Simulation summary

PBE+D3(BJ) run on VMoS3Te (No. 156), (0001) in-plane biaxial strain of -1.2% finished: calculated VBM–CBM gap = 0.0 eV
rev-vdW-DF2 run on ScB2N3 (No. 38) finished: calculated VBM–CBM gap = 0.4 eV